When orthorhombic ReMo2WSe8 (space group Pmm2) (under biaxial strain of +2% in the (010) plane, other dimensions fixed) is calculated with optB86b-vdW, the density of electronic states g(E) within roughly 0.4 eV on either side of the Fermi level is 0.243 states/eV per atom.
When tetragonal TiHfBa2O6 (space group P4/mmm) (under 8 GPa pressure) is calculated with DFT-PBE, the electron effective mass is 0.63 m0.
When a two-dimensional structure of SnHfSeS3 is calculated with revPBE, the mh* (harmonic average over directions) is 0.436 m0.
When RbOs2Se6 (space group Fd-3m) is calculated with MACE-MPA-0 (machine-learned potential), the shear modulus (VRH average) is 15.55 GPa, the Young's modulus (Voigt–Reuss–Hill average) is 41.02 GPa, the elastic stiffness c11 is 58.87 GPa, the elastic stiffness c12 is 27.25 GPa, the elastic stiffness c44 is 15.37 GPa and the Poisson's ratio νH in the Hill approximation is 0.319.
When tetragonal TiPbO3 ([110] axis strained by +1.6%, remaining dimensions unchanged) is calculated with DFT-PBEsol, the calculated band gap Eg is 1.67 eV.
When trigonal Cu6TeSe5 (space group P3m1) is calculated with DFT (LDA) (remark: doubtful: it includes the strain energy of another functional's geometry), the E_f is 0.07 eV/atom.
We ran DFT (LDA) on orthorhombic VNbTi2Si4 (space group Pmmm) (remark: doubtful: it includes the strain energy of another functional's geometry) and found that its E_f is -0.48 eV/atom.
We ran PBE+U on hexagonal MnSrO3 (space group P6_3/mmc) (FM state) and found that its magnetization M is 0.60 μB per atom.
Experimentally, unstrained ZnO (P63mc) has a Young's modulus of 123 GPa (298 K, isotropic average from single-crystal elastic constants). Experimentally, unstrained ZnO (hexagonal, P63mc) has a Poisson's ratio of 0.358 (polycrystal, 293 K). Experimentally, unstrained ZnO (zincite, P63mc) has a shear modulus of 46.3 GPa (single crystal, 298 K, constant electric field). We ran rigid-ion Morse (force field) on ZnO (space group Fm-3m) (on the lattice of NiO) and found that its shear modulus (VRH average) is 107.3 GPa, its Young's modulus (Voigt–Reuss–Hill average) is 267.3 GPa, its elastic stiffness c11 is 293.6 GPa, its elastic stiffness c12 is 116.2 GPa, its elastic stiffness c44 is 121.8 GPa and its Poisson's ratio νH in the Hill approximation is 0.246.
When monoclinic RuCo2IrSi4 (space group Pm) is calculated with MACE-MPA-0 (machine-learned potential), the average volume per atom is 12.9 Å³/atom.
When orthorhombic PtCo3Fe2 (space group Cmmm) ((001)-plane biaxial strain: -1%) is calculated with DFT-PBE, the density of electronic states g(E) within roughly 0.2 eV on either side of the Fermi level is 0.898 states/eV per atom, the degree of spin polarisation around EF is -66.03 %, the largest atomic spin magnetic moment is 2.798 Bohr magnetons, the E_strained − E_unstrained is 1.502 meV atom⁻¹ and the average in-plane normal stress (+ tensile, − compressive) is -1.647 GPa.
When β-Si3N4 (under biaxial strain of -2.4% in the (0001) plane, other dimensions fixed) is calculated with RPBE (remark: doubtful: it includes the strain energy of another functional's geometry), the E_strained − E_unstrained is 45.06 meV atom⁻¹.
We ran DFT-PBEsol on trigonal Ca6P3Br2Cl (space group P31m) and found that its calculated band gap Eg is 1.89 eV.
We ran HSE06@PBE on monoclinic Al3Ga2InN6 (space group Cm) and found that its calculated minimum direct band gap is 3.121 eV.
When KNbO3 (space group Amm2) is calculated with DFT-PBEsol, the calculated minimum direct band gap is 3.011 eV.
When rhombohedral AuSbO2 (space group R-3m) is calculated with DFT-PBEsol, the unit cell dimension a is 3.612 Å, the length of lattice vector c is 18.25 Å, the density is 8.476 g/cm^3 and the ⟨dNN⟩ is 2.090 Å.